* Nb2CuC [P6_3/mmc, hexagonal]: HSE (remark: doubtful: it includes the strain energy of another functional's geometry) energy of formation -0.29 eV per atom
* Bi2SeS3 [Cm, monoclinic]: r²SCAN+D3(BJ) energy of formation -0.40 eV per atom
* ScMo2Al2In2 [Imm2, orthorhombic]: GGA-PBEsol bulk modulus 133 GPa
* Ge3Si4C3 [Cm]: OFR2 density of states within about 0.4 eV of the Fermi level 0.099 states/eV per atom